| Formula | Space group | Case | measured | Functional | Remark | Result |
|---|---|---|---|---|---|---|
| La2PdNiCu | P2_1/m | - | - | HSE06 | doubtful: it includes the strain energy of another functional's geometry | ΔHf -0.51 eV/atom |
| TlSe-type In0.5Ga0.5Se(1 0 0) surface | - | 12.2 Å thick film | - | r²SCAN+SOC | - | near-Fermi-level density of states (DOS, window half-width ≈ 0.2 eV) 0.166 states/eV per atom |
| AlB2-type ScB2 | - | oxygen dopant on a boron site (O_B), on 1 of 16 sublattice sites | - | PBEsol | - | near-Fermi-level density of states (DOS, window half-width ≈ 0.4 eV) 0.264 states/eV per atom |
| TiRh4Zn2Al | P4/mmm | - | - | optB88-vdW | - | near-Fermi-level density of states (DOS, window half-width ≈ 0.4 eV) 0.263 states/eV per atom |
| CoPt3 | - | (111) film, about 11 Å thick | - | HSE06 | - | theoretical E_gap 0.00 eV |
| Zn2SiO4-V | Imma | - | Zn2SiO4 (willemite, R-3): band gap = 5.4 eV | DD-r²SCANH | - | theoretical largest energy gap near the Fermi level 5.349 eV; theoretical electronic gap between occupied and empty levels 5.349 eV |
| SrZrCu10 | Pmmm | silver dopant on a copper site (Ag_Cu) (site 2 of 5), on 1 of 20 sublattice sites | - | PBEsol | - | substitution energy -0.06 eV |
| Ir3Se2Te4(1 1 0) surface | C2/m | 3.9 Å thick film | - | r2SCAN | - | theoretical E_gap 0.00 eV |